Computed values

- Cs2SeI4 [I4/mmm, tetragonal]: r²SCAN+D4 static dielectric constant 6.8
- KBaSrO6I [R3, rhombohedral]: DFT-PBEsol theoretical density 4.473 g/cm3, mean nearest-neighbor separation 2.109 Å, lattice parameter a 6.024 Å, cell length c 17.25 Å, average nearest-neighbor distance at the 9-coordinate K site 2.967 Å
- P-Ti3AlC, +0.75% uniaxial strain along [110]: SevenNet-l3i5 (machine-learned potential) lowest zone-center optical phonon frequency (negative if imaginary) 172.0 cm⁻¹
- Mo2Co5Pt [Amm2, orthorhombic]: SevenNet-0 (machine-learned potential) aggregate shear-wave velocity V_S 2.374 km/s, θ_D from elastic constants 345.5 K
- K4NiSb2S8 [P-1]: HISS+SOC volume per atom 29.2 Å^3/atom
- BaAg2GeSSe3 [P1, triclinic], -2% uniaxial strain along [100]: DFT-PBEsol (remark: doubtful: the gap is so narrow that the bands may be crossed or inverted) calculated band-gap energy 0.12 eV
- Hg2Mg2Se3Te [P-4m2, tetragonal], +1.6% biaxial strain in the (100) plane, other dimensions held: DFT-HSE06 calculated minimum direct energy gap 0.863 eV, total energy per atom referenced to zero strain 4.735 meV per atom, direction-averaged in-plane stress σ_ip (positive for tension) 1.571 GPa
- Ti2RuZn [P4/mmm, tetragonal], -2% uniaxial strain along [001]: MS1 density of states within about 0.2 eV of the Fermi energy 0.381 states/eV per atom, Fermi velocity averaged over the Fermi surface 3.329 10⁵ m/s, total energy per atom referenced to zero strain 2.683 meV per atom, uniaxial stress (+ tensile, − compressive) -3.226 GPa